{"formula": "AlCrIrO6", "sg": "P42nm, #102", "xc": "r2SCAN", "mean local plus induced spin moment per Cr atom [μ_B]": 2.21, "mean local plus induced spin moment per Ir atom [μ_B]": 0.68}